{"compound": "Zn6SSe5", "space_group": "Pmm2, #25", "system": "In_Zn (site 3 of 4), 1 in 24", "method": "DFT-LDA", "remark": "doubtful: it includes the strain energy of another functional's geometry", "substitution energy E_sub [eV]": 1.57}